amorphous Ga-Zn oxide (Ga:Zn = 1:2), Zn atom (bonded to 4 O at 1.91 to 2.04 Å), defect-free, quenched sample 1 by LAK on r2SCAN geometries (remark: such values missed their lab check; a learned potential made the glass) -> QCC C_Q for Zn-67 18.0 MHz
methylated a-SiO2 representing SiOCH, with surface densities of 2.8 nm⁻² for Si-CH3 and 1.4 nm⁻² for OH, reaction [C4H12NSi]* + Ru(cymene)(chd) → [C4H12NSi]Ru(cymene)* + chd (Ru(cymene)(chd) = (1,3-cyclohexadiene)(p-cymene)ruthenium) at a full inhibitor layer of bis(dimethylamino)dimethylsilane (bound by SiMe2(NMe2)2 + H* → SiC4H12N* + C2H7N; 0.7 per nm²), 1.45 nm² cell, gas at 10 Pa by transition-state theory on r2SCAN+rVV10 (remark: not checked against measurements; from a constrained structure, not a true saddle; one patch of a glass that a learned potential made; the products lie above the transition state; the slab may have a lower form; the top may be a constrained point on the way into the layer; with estimated vibrations) -> log₁₀ of the net reaction rate per surface site (s⁻¹) at 150 °C, side reactions ignored -26.3, log₁₀ of the net reaction rate per surface site (s⁻¹) at 250 °C, side reactions ignored -21.3, log₁₀ of the net reaction rate per surface site (s⁻¹) at 350 °C, side reactions ignored -17.9
the reaction Si2H6* → 2 SiH3* on Mo(110) precovered with 7.1 F per nm², 1.12 nm² cell by harmonic transition-state theory on r2SCAN+rVV10//rev-vdW-DF2 (remark: the same calculation in rev-vdW-DF2 missed its lab check on clean surfaces' barriers; the layer rearranges into a higher form than its reference, and a lower one may exist; further bonds break past the saddle) -> log10 of the reactive sticking coefficient at 300 °C, neglecting site blocking by the layer 0.0
glassy InGaZnO4, O atom (neighbours Ga at 1.84 Å (which has 4 O), Zn at 1.89 Å (2 O), Zn at 1.98 Å (4 O); 3.25 Å from the defect) at an O vacancy holding one H (charge +1; as H on metal; the missing O was bonded to 1 Ga and 2 Zn; nearest metals Zn at 1.8 Å, Zn at 2.6 Å, Ga at 3.5 Å, Zn at 3.6 Å and Zn at 3.6 Å) by HSE06 on r2SCAN geometries (remark: such values missed their lab check; a learned potential made the glass; includes a lasting rearrangement of the glass) -> nuclear quadrupole coupling constant C_Q of ¹⁷O 3.83 MHz, ηQ 0.65
wurtzite Al0.67Sc0.33N with La on 8.33% of the cation sites, (0001) film at +3% biaxial strain, one quasi-random Al28Sc16La4N48 cell, lowest unconstrained path found for polarization reversal in 48 formula units by HSE06 on r2SCAN+rVV10 geometries -> theoretical band-gap energy (at the transition state) 3.30 eV
Ir(111)-supported Mo6 cluster, unreacted with the surface by r2SCAN+rVV10 (remark: this method missed its lab check) -> energy of the heaped or upright form less the flat-lying form 0.83 eV
Si, gold at a substitutional site (Au(Si)), charge 0, spin 1/2, about C1 symmetry, nucleus: Si with 4 Si at 2.35 to 2.36 Å, 3.81 Å from the atom with the most spin by r2SCAN on HSE06 geometries (remark: not the lowest state that a search found; the ground state is unsure) -> Voronoi spin population of the atom 0.034 electrons
bare (110) face of NiAl, F atom (bonded to 2 Al of the surface) of reacted hexafluorobutadiene (split into 2 × F (on Al) and C4F4 (on Al and Ni)), coverage 1.08 per nm² by r2SCAN+rVV10 (remark: other products may be lower) -> shortest adsorbate–surface F–Al distance 1.87 Å, max. F-Al bond length (adsorbate-substrate) 1.93 Å, vertical distance above the highest heavy atom of the adsorbate-free surface 1.4 Å
reaction CuCl* → Cu* + Cl* on Al-terminated θ-CuAl2(001) precovered with 2.7 Al per nm², 1.46 nm² cell by harmonic transition-state theory on r2SCAN+rVV10//rev-vdW-DF2 (remark: the same calculation in rev-vdW-DF2 missed its lab check on clean surfaces' barriers; the saddle has no imaginary mode on a rigid slab) -> log10 of the reverse reaction rate per site in s⁻¹ at unit coverages and 300 °C 7.9, log10 of the reactive sticking probability at 300 °C 0.0
OH on Si-terminated Mo5Si3(110) by rev-vdW-DF2 (remark: this method missed its lab check) -> energy of formation from H2O(g) and H2(g) -1.00 eV
4H-SiC [P63mc], complex of an oxygen dopant on a carbon site and interstitial fluorine (O(C)–F(i)), 4H polytype, charge 0, spin 1/2, on the quasi-cubic site of C, about Cs symmetry, nucleus: C with 4 Si at 1.87 to 1.89 Å, 4.46 Å from the atom with the most spin, mean of 2 alike by r2SCAN on HSE06 geometries -> Voronoi spin population of the atom 0.014 electrons
neutral He atom interacting with a neutral Pd atom in vacuum, lowest electronic state found, head-on collision, by centre-of-mass energy by scalar-relativistic LDA (remark: not checked against measurements) -> distance of closest approach r0 at E = 1000 eV 0.2722 Å, distance of closest approach r0 at E = 3000 eV 0.1534 Å